Calculated properties

HSE gives trigonal As2 In6 P3 Sb1 in P31m (remark: doubtful: it includes the strain energy of another functional's geometry) an energy of mixing ΔE_mix (reference states: In2PAs and In2PSb, both in space group P3m1) of -0.267 meV per atom.